Crystal & Symmetry & Case & Method & Remark & Result \\
\hline
MgHfIrRh & F-43m & - & SevenNet-l3i5 (machine-learned potential) & without LO-TO splitting & highest Γ-point phonon frequency 262 cm⁻¹ \\
Sc$_{2}$InAl$_{2}$N$_{5}$ & C2/m, monoclinic & +1% (001) biaxial strain & PET-OMat-S (machine-learned potential) & - & strain energy 2.477 meV atom⁻¹; average in-plane stress (tensile positive) 3.642 GPa \\
Ca$_{2}$AlN$_{4}$ & I4/mmm, tetragonal & cell parameters taken from Ca$_{2}$AlO$_{4}$ & r²SCAN & - & average nearest-neighbor distance 1.992 angstrom; average distance from the N site to the atoms in its nearest-neighbour shell 1.866 angstrom \\
Cu$_{3}$Au$_{3}$Ga$_{2}$ & Fmmm, orthorhombic & - & PET-OMAD-S (machine-learned potential) & doubtful: the cell and its end members may not have kept one structure & mixing energy relative to Cu$_{3}$Ga and Au$_{3}$Ga in the Pm$\bar{3}$m structure -1.462 meV atom⁻¹ \\